Simulation summary

r²SCAN+rVV10 gives Ag2SnAsTe4 (P2/m) a hyperbolic bandwidth of 0.00 eV and an average interband dielectric loss factor ε″ over the 800–2500 nm band of 29. r2SCAN gives MgSi<sub>2</sub> (R-3m, no. 166) a hyperbolic bandwidth of 0.28 eV and an average interband dielectric loss factor ε″ over the 800–2500 nm band of 2.4. r²SCAN+rVV10 predicts that Ba<sub>2</sub>Al (I4/mmm, no. 139) has a hyperbolic bandwidth of 0.00 eV and an average interband dielectric loss factor ε″ over the 800–2500 nm band of 25. r2SCAN gives Cu2Al (I4/mmm) a hyperbolic bandwidth of 0.00 eV and an average interband dielectric loss factor ε″ over the 800–2500 nm band of 27. r2SCAN predicts that Ti<sub>6</sub>GeBi<sub>2</sub> (P-62m, no. 189) has a hyperbolic bandwidth of 0.00 eV and an average interband dielectric loss factor ε″ over the 800–2500 nm band of 41. r2SCAN gives HfAu<sub>2</sub>Zn<sub>3</sub> (P6/mmm, no. 191) a hyperbolic bandwidth of 0.00 eV and an average interband dielectric loss factor ε″ over the 800–2500 nm band of 37. r2SCAN gives Zr4Ni3Ir (Pmm2) a hyperbolic bandwidth of 0.00 eV and an average interband dielectric loss factor ε″ over the 800–2500 nm band of 46. r2SCAN predicts that La<sub>2</sub>Mg<sub>5</sub>Zn<sub>12</sub> (R-3m, no. 166) has a hyperbolic bandwidth of 0.00 eV and an average interband dielectric loss factor ε″ over the 800–2500 nm band of 61.